Crystal; Space group; Case; Method; Remark; Result
gaseous SnOBr; -; name: bromooxotin; G0W0@ωB97X-D3(BJ)//ωB97X-D3(BJ); not checked against measurements; "BE of occupied level 13 (levels counted from the highest, degeneracies grouped) 23.8 eV; BE of occupied level 14 (levels counted from the highest, degeneracies grouped) 27.4 eV; BE of occupied level 15 (levels counted from the highest, degeneracies grouped) 29.6 eV"
HfO2; Pca21; Sc on Hf's site next to Si on Hf's site, charge -1, C1 symmetry, local vibrational mode: the 2nd highest of 2, mainly a stretch of O-Si; r2SCAN; "the structure may be metastable in r2SCAN; may lie within the host's longitudinal optical band"; "KE(O)/KE(mode) for O at 1.67 Å from defect Si (higher ratio of 2 such atoms) 0.51; fraction of the mode's kinetic energy on an O atom 1.67 Å from the defect's Si (smaller fraction of 2 such atoms) 0.19; mode kinetic energy fraction on the defect Si 0.13; fractional contribution to the kinetic energy of the mode from one oxygen atom located 1.71 Å from the defect silicon 0.05"
the reaction Sc(Me-amd)3(g) + SiH3Cl(g) → ScSi(s) + 3 C2H4(g) + 6 HCN(g) + 11/2 H2(g) + HCl(g); -; Me-amd: N,N'-dimethylacetamidinate; r2SCAN+rVV10//rev-vdW-DF2; this method missed its lab check, putting depositions too far uphill; "ZPE-uncorrected reaction energy (electronic energies only) 16.61 eV; reaction free energy at 200 °C with each gas at 1 bar 5.80 eV; reaction free energy at 300 °C with each gas at 1 bar 3.91 eV; reaction free energy at 400 °C with each gas at 1 bar 2.01 eV"
Mg₃CdTe₄; P4̄3m, no. 215; cadmium-site iridium, an ordered alloy; r2SCAN+rVV10; -; "iridium Bader net charge at a total defect charge of +2 -0.18 e; iridium Bader net charge at a total defect charge of +1 -0.15 e; iridium Bader net charge at a total defect charge of 0 -0.10 e; iridium Bader net charge at a total defect charge of -1 -0.29 e"
PbZrO3; Pbam; interstitial P; r2SCAN with HSE06 band edges; "a lower state may be missing; such peaks were too low in GaN"; emission peak energy for radiative electron capture in charge state +4 1.30 eV
Co; P63/mmc; P migration by the interstitial mechanism, ferromagnetic, in the slowest direction, along [001]; PBEsol + harmonic transition-state theory on rescaled RPBE geometries and vibrations; "not checked against measurements; most of the impurity would be trapped at vacancies, so a measured diffusivity would be lower"; "log₁₀[D(100 °C)/(m² s⁻¹)] -16.5; log₁₀[D(400 °C)/(m² s⁻¹)] -12.1; log₁₀[D(800 °C)/(m² s⁻¹)] -10.0; activation energy for diffusion from the Arrhenius slope at 400 °C 0.74 eV; base-10 logarithm of the Arrhenius prefactor for diffusion in m²/s at 400 °C -6.5"
amorphous indium gallium oxide with an atomic In:Ga ratio of 1:1; -; "O atom (of a hydroxyl; neighbours Ga at 1.83 Å (which has 4 O), In at 2.16 Å (6 O), In at 2.26 Å (7 O); H at 1.110 Å; 1.11 Å from the defect) at interstitial H (charge +1; as a hydroxyl; nearest metals Ga at 2.4 Å, Ga at 2.5 Å, In at 2.6 Å, In at 2.6 Å and In at 2.7 Å)"; r2SCAN with a full core hole; "such values missed their lab check; a learned potential made the glass"; "oxygen K-edge absorption threshold shift ΔE relative to the same atom in the absence of the defect 0.77 eV; centre-of-gravity shift of the O K-edge absorption spectrum with respect to the same atom in the defect-free cell 1.08 eV"
amorphous In-Ga-Zn oxide (In:Ga:Zn = 3:1:1); -; "In atom (bonded to 5 O; 3.84 Å from the defect) at an O vacancy holding one H (charge +1; as H on metal; the missing O was bonded to 2 In and 1 Ga; nearest metals Ga at 1.8 Å, In at 2.1 Å, In at 2.6 Å, In at 3.2 Å and In at 3.7 Å)"; r2SCAN; "not checked against measurements; a learned potential made the glass; without the cell's charged background, about 0.2 eV higher per unit of positive charge; with the core hole its sign may differ"; "initial-state In 1s core-level shift (CLS) from the mean In binding energy in the defect-free film 0.41 eV; initial-state indium 1s core-electron binding energy minus that of the same atom without the defect 0.25 eV"